Calculated properties

compound	symmetry	system	method	result
IrV₂C	No. 160	[112̄0] axis strained by +1%, remaining dimensions unchanged	GGA-PBEsol	lowest optical phonon at the zone centre (negative if imaginary) 113.0 cm⁻¹
CuPbAsO4	P-1	+1.5% biaxial strain in the (001) plane, other dimensions held	r²SCAN	lowest optical phonon at the zone centre (negative if imaginary) 45.88 cm⁻¹; mean electronic relative permittivity 4.189; long-wavelength refractive index (mean over directions) 2.047
Tl2Pb2S3	C2/m	+2% biaxial strain in the (001) plane, other dimensions held	r2SCAN+rVV10	lowest optical phonon at the zone centre (negative if imaginary) 27.92 cm⁻¹
MnNiIrSn	Pmmm	-	MACE-MPA-0 (machine-learned potential)	lowest optical phonon at the zone centre (negative if imaginary) 106.3 cm⁻¹
TaLaBa₂O₆	No. 12	-3% equibiaxial strain in (001)	r²SCAN	lowest optical phonon at the zone centre (negative if imaginary) 94.45 cm⁻¹; mean electronic relative permittivity 4.353; long-wavelength refractive index (mean over directions) 2.086
SnInAg₁₀	No. 12	-1.5% equibiaxial strain in (001)	r²SCAN	lowest optical phonon at the zone centre (negative if imaginary) 60.57 cm⁻¹
monoclinic GaTe	No. 12	uniaxially strained by +3% along [010]	rVV10	lowest optical phonon at the zone centre (negative if imaginary) 38.40 cm⁻¹
Mo₂Ti₂C₃	No. 12	-	GGA-PBEsol	lowest optical phonon at the zone centre (negative if imaginary) 191.6 cm⁻¹
Ti3InB	Pm-3m	-	r²SCAN	lowest optical phonon at the zone centre (negative if imaginary) 154.2 cm⁻¹
CoTa₄Si	No. 97	[110] axis strained by +1.6%, remaining dimensions unchanged	PET-OMat-S (machine-learned potential)	lowest optical phonon at the zone centre (negative if imaginary) 68.12 cm⁻¹
GaNiTa	No. 216	-1% equibiaxial strain in (001)	GGA-PBEsol	lowest optical phonon at the zone centre (negative if imaginary) 199.3 cm⁻¹
GaSbO4	F-43m	-	MACE-MPA-0 (machine-learned potential)	lowest optical phonon at the zone centre (negative if imaginary) -132.1 cm⁻¹
Cd5S4Se	I-4	-	GGA-PBEsol	lowest optical phonon at the zone centre (negative if imaginary) 52.91 cm⁻¹
SbAsN₆	No. 146	uniaxially strained by +0.5% along [112̄0]	GGA-PBEsol	lowest optical phonon at the zone centre (negative if imaginary) 121.2 cm⁻¹
SnLi₂O₃	No. 65	-	optB86b-vdW	lowest optical phonon at the zone centre (negative if imaginary) 229.7 cm⁻¹
TlLi₃	No. 225	at 1.5 GPa	r²SCAN	lowest optical phonon at the zone centre (negative if imaginary) 198.2 cm⁻¹